Calculated properties

Q: What does r²SCAN with HSE06 band edges give for Mg on Ca's site in CaMg2N2 (P-3m1) (in the growth that favours it most)?
A: The charge-state +1 formation energy (E_F at the VB maximum) is 0.94 eV and the charge-state 0 formation energy (E_F at the VB maximum) is 0.95 eV.

Q: What does r²SCAN with HSE06 band edges give for Cl replacing O (Cl_O) in In6MoO12 (R-3, #148) (18f position, fractional coordinates 0.02, 0.18, 0.88, synthesis conditions most favouring the defect) (remark: further charges may be stable)?
A: The charge-state +1 formation energy (E_F at the VB maximum) is -1.47 eV.